monoclinic Si2NH7 [P2_1]
functional: HSE
calculated band-gap energy: 5.78 eV

monoclinic PtI3Cl [Cc]
functional: HSE
calculated band-gap energy: 1.07 eV

tetragonal perovskite PbVO3
functional: GGA-PBE
calculated band-gap energy: 0.47 eV

cubic K3TeF [Pm-3m]
functional: HSE
calculated band-gap energy: 3.48 eV

trigonal TlOH [P-3m1]
functional: HSE
calculated band-gap energy: 2.53 eV

hexagonal SrBi2O6 [P6_3/mcm]
functional: HSE
calculated band-gap energy: 2.60 eV
measured: SrBi2O6 (PbSb2O6 type, P-31m): band gap 1.93 eV

calcite-type CrBO3
functional: GGA-PBE
calculated band-gap energy: 1.50 eV

tetragonal CaThN2 [I4_1/amd]
functional: HSE
calculated band-gap energy: 1.88 eV

monoclinic CuVF7 [C2/m]
functional: r2SCAN+U
calculated band-gap energy: 1.45 eV

RbSbOF4 [Imma]
functional: r²SCAN
calculated band-gap energy: 4.28 eV

tetragonal Ag2CaSiSe4 [I-42m]
functional: HSE
calculated band-gap energy: 0.62 eV

RbCdBr3 [Pnma]
functional: GGA-PBE
calculated band-gap energy: 2.79 eV

Sn2TaO2F5 [C2/c], no spin
functional: r2SCAN+rVV10
calculated band-gap energy: 3.48 eV

monoclinic Mg3PoSe2 [Cc]
functional: HSE
calculated band-gap energy: 2.48 eV

hexagonal RbAuTe [P6_3/mmc]
functional: HSE
calculated band-gap energy: 0.00 eV

AsCl3 [P212121]
functional: HSE
calculated band-gap energy: 4.90 eV